1. CsHg2 (No. 227), Ba_{Cs} defect, sublattice concentration 1/8: RPBE (remark: doubtful) D(E) averaged from about 0.4 eV below to about 0.4 eV above EF 0.719 states/eV per atom
2. PbSnZnSe3 (P3m1): RPBE D(E) averaged from about 0.4 eV below to about 0.4 eV above EF 0.059 states/eV per atom
3. TaGeSi (No. 153), Sn_{Ta} defect, sublattice concentration 1/9: DFT (PBEsol) D(E) averaged from about 0.4 eV below to about 0.4 eV above EF 0.355 states/eV per atom
4. RuCoAl2 (I4/mmm), Pt substituting for Ru, 25% Pt: DFT (PBEsol) (remark: doubtful) D(E) averaged from about 0.4 eV below to about 0.4 eV above EF 0.328 states/eV per atom